First-principles data

the transition state of the gas-phase protolysis Ru(C2H5)Cp(CO)2 + CH3CH2OH → Ru(CH3CH2O)Cp(CO)2 + C2H6, singlet path by ωB97X-D3(BJ) -> H···C separation in the nascent bond 1.30 Å, Mayer bond order of the incipient H···C bond 0.52
gas-phase adduct of Ta(CH₃)₃Cl₂ with HI preceding protonolysis to Ta(CH₃)₂Cl₂I and CH₄, spin multiplicity 1 by ωB97X-D3(BJ) -> r(H–C) for the bond made in the reaction 3.53 Å, H-C Mayer bond order (bond formed by the reaction) 0.00